Calculated properties

Within r2SCAN, ReRh2Pt2 [I4/mmm] is found to have an unscreened Drude plasma frequency ħω_p of 7.27 eV, a smallest eigenvalue of the unscreened plasma frequency tensor of 4.46 eV, a localized surface plasmon resonance quality factor −ε_1/ε_2 at 633 nm of 0.59, an absorptance averaged over the solar spectrum in the opaque limit of 23 %, a luminous transmittance T_lum for a 10 nm thin film of 11 % and a hyperbolic bandwidth of 0.00 eV. ScTiPdPt [F-43m] was studied in r2SCAN, where its unscreened Drude plasma frequency ħω_p equals 4.88 eV, its lowest plasmon energy equals 11.29 eV, its localized surface plasmon resonance quality factor −ε_1/ε_2 at 633 nm equals 0.85, its absorptance averaged over the solar spectrum in the opaque limit equals 40 %, its luminous transmittance T_lum for a 10 nm thin film equals 54 % and its avg. Im ε_inter for λ from 800 to 2500 nm equals 32. Within r2SCAN, Hf2FeNi [P4/mmm] is found to have an unscreened Drude plasma frequency ħω_p of 5.07 eV, a smallest eigenvalue of the unscreened plasma frequency tensor of 4.81 eV, a lowest plasmon energy of 18.52 eV, an absorptance averaged over the solar spectrum in the opaque limit of 45 %, a luminous transmittance T_lum for a 10 nm thin film of 28 % and a hyperbolic bandwidth of 0.00 eV. Within r2SCAN, Mg3AuGa [C2/m] is found to have an unscreened Drude plasma frequency ħω_p of 6.07 eV, a smallest eigenvalue of the unscreened plasma frequency tensor of 4.54 eV, a lowest plasmon energy of 11.39 eV, a localized surface plasmon resonance quality factor −ε_1/ε_2 at 633 nm of 0.58, an absorptance averaged over the solar spectrum in the opaque limit of 23 % and a luminous transmittance T_lum for a 10 nm thin film of 18 %. Within r2SCAN, Y4PSe3 [Cmmm] is found to have an unscreened Drude plasma frequency ħω_p of 3.93 eV, a smallest eigenvalue of the unscreened plasma frequency tensor of 3.54 eV, a lowest plasmon energy of 2.26 eV, a transparency bandwidth above the plasmon resonance of 0.00 eV, a localized surface plasmon resonance quality factor −ε_1/ε_2 at 633 nm of 0.77 and an absorptance averaged over the solar spectrum in the opaque limit of 47 %. La2Cu3Si3 [Amm2] was studied in r2SCAN, where its unscreened Drude plasma frequency ħω_p equals 3.36 eV, its smallest eigenvalue of the unscreened plasma frequency tensor equals 2.95 eV, its lowest plasmon energy equals 14.49 eV, its absorptance averaged over the solar spectrum in the opaque limit equals 49 %, its luminous transmittance T_lum for a 10 nm thin film equals 28 % and its hyperbolic bandwidth equals 0.00 eV. YSc3Ni4 [R-3m] was studied in r2SCAN, where its unscreened Drude plasma frequency ħω_p equals 4.78 eV, its smallest eigenvalue of the unscreened plasma frequency tensor equals 4.53 eV, its lowest plasmon energy equals 13.36 eV, its localized surface plasmon resonance quality factor −ε_1/ε_2 at 633 nm equals 0.19, its absorptance averaged over the solar spectrum in the opaque limit equals 40 % and its luminous transmittance T_lum for a 10 nm thin film equals 43 %. Within r2SCAN, HfRhAuZn [I-4m2] is found to have an unscreened Drude plasma frequency ħω_p of 1.99 eV, a lowest plasmon energy of 13.50 eV, an absorptance averaged over the solar spectrum in the opaque limit of 45 %, a luminous transmittance T_lum for a 10 nm thin film of 18 %, a hyperbolic bandwidth of 0.00 eV and an avg. Im ε_inter for λ from 800 to 2500 nm of 34. Pd7BiP2 [I4/mmm] was studied in r2SCAN, where its unscreened Drude plasma frequency ħω_p equals 4.26 eV, its smallest eigenvalue of the unscreened plasma frequency tensor equals 1.63 eV, its lowest plasmon energy equals 16.83 eV, its localized surface plasmon resonance quality factor −ε_1/ε_2 at 633 nm equals 0.23, its absorptance averaged over the solar spectrum in the opaque limit equals 40 % and its luminous transmittance T_lum for a 10 nm thin film equals 30 %. Within r2SCAN, In15Bi [P-6m2] is found to have an unscreened Drude plasma frequency ħω_p of 7.04 eV, a smallest eigenvalue of the unscreened plasma frequency tensor of 6.88 eV, a lowest plasmon energy of 11.06 eV, a localized surface plasmon resonance quality factor −ε_1/ε_2 at 633 nm of 2.9, an absorptance averaged over the solar spectrum in the opaque limit of 9 % and a luminous transmittance T_lum for a 10 nm thin film of 14 %. Ti3CAsN [P-3m1] was studied in r2SCAN, where its unscreened Drude plasma frequency ħω_p equals 3.01 eV, its smallest eigenvalue of the unscreened plasma frequency tensor equals 2.65 eV, its lowest plasmon energy equals 17.37 eV, its localized surface plasmon resonance quality factor −ε_1/ε_2 at 633 nm equals 0.23, its absorptance averaged over the solar spectrum in the opaque limit equals 40 % and its luminous transmittance T_lum for a 10 nm thin film equals 27 %. Within r2SCAN, In3Ga8Sn3 [Immm] is found to have an unscreened Drude plasma frequency ħω_p of 6.30 eV, a smallest eigenvalue of the unscreened plasma frequency tensor of 5.59 eV, a lowest plasmon energy of 12.88 eV, a localized surface plasmon resonance quality factor −ε_1/ε_2 at 633 nm of 1.3, an absorptance averaged over the solar spectrum in the opaque limit of 16 % and a luminous transmittance T_lum for a 10 nm thin film of 10 %. Within r2SCAN, La2Pd4ZnSb3 [P-4m2] is found to have an unscreened Drude plasma frequency ħω_p of 3.85 eV, a smallest eigenvalue of the unscreened plasma frequency tensor of 3.02 eV, a lowest plasmon energy of 12.53 eV, an absorptance averaged over the solar spectrum in the opaque limit of 47 %, a luminous transmittance T_lum for a 10 nm thin film of 34 % and a hyperbolic bandwidth of 0.00 eV. Ti4C2SeS [P-6m2] was studied in r2SCAN, where its unscreened Drude plasma frequency ħω_p equals 2.55 eV, its smallest eigenvalue of the unscreened plasma frequency tensor equals 2.26 eV, its lowest plasmon energy equals 9.21 eV, its absorptance averaged over the solar spectrum in the opaque limit equals 48 %, its luminous transmittance T_lum for a 10 nm thin film equals 36 % and its hyperbolic bandwidth equals 0.00 eV. Within r2SCAN, ScTi3 [P6_3/mmc] is found to have an unscreened Drude plasma frequency ħω_p of 3.13 eV, a smallest eigenvalue of the unscreened plasma frequency tensor of 2.93 eV, a lowest plasmon energy of 6.49 eV, an absorptance averaged over the solar spectrum in the opaque limit of 41 %, a luminous transmittance T_lum for a 10 nm thin film of 18 % and a hyperbolic bandwidth of 0.00 eV. LaCu6Au6 [Immm] was studied in r2SCAN, where its unscreened Drude plasma frequency ħω_p equals 4.76 eV, its smallest eigenvalue of the unscreened plasma frequency tensor equals 3.92 eV, its localized surface plasmon resonance quality factor −ε_1/ε_2 at 633 nm equals 0.71, its absorptance averaged over the solar spectrum in the opaque limit equals 31 %, its luminous transmittance T_lum for a 10 nm thin film equals 32 % and its hyperbolic bandwidth equals 0.00 eV.